Computed values

Compound  Space group  Case  Theory  Remark  Result  measured
Bi2MgO6  P4_2/mnm, tetragonal  -  DFT (r2SCAN)  doubtful  isotropic Poisson ratio (VRH) 0.315  -
CuAl(11-20) slab  R-3m, rhombohedral  5.5 Å thick film  DFT-LDA  -  mean density of states in a window of roughly ±0.2 eV centred on E_F 0.450 states/eV per atom  -
VHfSe4  P2/m, monoclinic  nanosheet, N = 2 layers  PBE+D3(BJ)  -  average nearest-neighbor distance ⟨d_NN⟩ 2.553 angstrom; distance between the outermost atomic planes 9.239 angstrom; mean layer spacing 5.987 angstrom  -
Pt2LiS3  R-3m, rhombohedral  Pt-site Co (4-fold site), 25% Co doping  DFT (r2SCAN)  -  M_tot per cell 1 μB; maximum site-projected spin moment 1.093 μB  -
WMo  Cmmm  (010) surface, 18.0 Å film  DFT (r2SCAN)  -  electron work function 4.7 eV  -
wurtzite MgSe(11-20) slab  -  6.3 Å thick film  HSE06@PBE  -  theoretical bandgap energy 3.7 eV  bulk MgSe (zinc blende, F-43m): band gap 4.05 eV (300 K)
Sc3P2  P4/m, tetragonal  P-site As (8-fold site), 6.25% As doping  DFT (PBEsol)  -  mean density of states in a window of roughly ±0.4 eV centred on E_F 0.836 states/eV per atom  -
VTaO5  P2_1/m, monoclinic  -  DFT (r2SCAN)  -  cell parameter a 3.916 angstrom; cell parameter along the b axis 3.722 angstrom; lattice parameter c 12.40 angstrom; D_calc 5.732 g/cm3; average nearest-neighbor distance ⟨d_NN⟩ 1.796 angstrom; β angle of the conventional unit cell 90.08 deg  -